Simulation summary

Q: What does r2SCAN+U+rVV10 give for triclinic ZnMn3O10 in P1, no. 1?
A: The other spins edge below the valence band top is 0.34 eV and the other spins edge above the conduction band bottom is 0.33 eV.

Task: estimate the r2SCAN+rVV10 result for trigonal Li2UBr6 in P-31c, no. 163.
Answer: other spins edge below the valence band top 1.50 eV and other spins edge above the conduction band bottom 0.80 eV

Task: estimate the r2SCAN+U result for ErVO3 in Pnma.
Answer: other spins edge below the valence band top 2.40 eV and other spins edge above the conduction band bottom 0.96 eV

Q: What does r2SCAN give for rhombohedral LiPuNS in R-3m, no. 166?
A: The other spins edge below the valence band top is 0.85 eV and the other spins edge above the conduction band bottom is 0.98 eV.